Calculated properties

crystal; system; method; remark; Be segregation energy from the middle of the slab, negative values favourable [eV per Be]
anatase TiO2 (101) (bulk I41/amd, free-standing slab, 6 cation layers); 2×1 cell, bare, doped with 1 Be for Ti and 1 O vacancy per 39 Å² cell, dopants in the outermost cation layer; r²SCAN+rVV10; this method missed its lab check; -1.061